Formula & Symmetry & System & Theory & Remark & Result \\
\hline
4H-carborundum & P6₃mc & S_C–Nᵢ, at a hexagonal (h) C lattice site, total spin moment 0 μB in the +1 charge state and 1 μB in the 0 charge state, a metastable rather than ground state in the 0 charge state & DD-r²SCAN & one charge is never the lowest (negative U); such barriers missed their lab check, and real ones can be far lower & classical hole capture barrier at charge 0 from the configuration coordinate diagram 2.30 eV \\
aluminium nitride & - & As_N, spin magnetic moments of 1 and 0 μB in charge states +1 and 0, respectively & DFT-HSE06 & from an extrapolated curve; such barriers missed their lab check, and real ones can be far lower & classical hole capture barrier at charge 0 from the configuration coordinate diagram 0.13 eV \\
monoclinic hafnium(IV) oxide & P2₁/c & N_O–N_O, on O bonded to 3 Hf at 2.08 Å on average and O bonded to 3 Hf at 2.08 Å on average, magnetization 1 μB per cell at charge +3 and 2 μB per cell at charge +2, not the lowest-energy form at charge +3 & HISS & it has rearranged away from the named sites; the spin is unsure; the host also self-traps holes; such barriers missed their lab check, and real ones can be far lower & classical hole capture barrier at charge +2 from the configuration coordinate diagram 0.16 eV; Marcus barrier for hole capture in charge state +2 0.13 eV \\
bixbyite diindium trioxide & - & Os_In, at the In site with 6 O neighbors (average distance 2.19 Å), spin moment 2 μB in the +3 charge state and 3 μB in the +2 charge state, with the +2 charge state in a metastable structure & DD-r²SCAN & from an extrapolated curve; such barriers missed their lab check, and real ones can be far lower & electron capture barrier Eb (classical, CCD, initial charge state q = +3) 0.22 eV \\
indium gallium zinc oxide & P2/m & Si_Ga–Fᵢ, ordered cations, spin moment of 2 μB in the +2 charge state and 1 μB in the +1 charge state & DFT-HSE06 & the same atoms are lower as another defect; the pair isn't bound at some charges; such barriers missed their lab check, and real ones can be far lower & classical hole capture barrier at charge +1 from the configuration coordinate diagram 0.22 eV \\
hexagonal boron nitride & - & Be_B, spin magnetic moments of 1 and 0 μB in charge states 0 and -1, respectively & HISS & from an extrapolated curve; such barriers missed their lab check, and real ones can be far lower & classical hole capture barrier at charge -1 from the configuration coordinate diagram 0.21 eV \\
zinc-blende GaAs & F-43m & interstitial W, net spin 3 μB at charge +3 and 2 μB at charge +2 & HISS & from an extrapolated curve; such barriers missed their lab check, and real ones can be far lower & electron capture barrier Eb (classical, CCD, initial charge state q = +3) 2.26 eV \\
Si2N2O & Cmc21 & Co on Si's site, net spin 6 μB at charge +1 and 5 μB at charge 0 & DFT-HSE06 & such barriers missed their lab check, and real ones can be far lower & classical hole capture barrier at charge 0 from the configuration coordinate diagram 0.11 eV \\